DFT results

With PBEsol on r2SCAN geometries, we obtain for interstitial O (0.9 Å outside the electrode's outer plane; nearest its centre are O at 0.0 Å, Hf at 2.0 Å and Ti at 2.0 Å) in a stack of monoclinic HfO2(001) between TiN(111) electrodes (remark: atoms' shifts narrowly missed their lab check; one small model of the interface) an initial-state Ti 2p binding-energy shift caused by the defect (one atom 3.3 Å from the defect's centre) of -0.01 eV, an initial-state Hf 4f binding-energy shift caused by the defect (one atom 3.4 Å from the defect's centre) of 0.14 eV and an initial-state Ti 2p binding-energy shift caused by the defect (one atom 3.5 Å from the defect's centre) of -0.02 eV.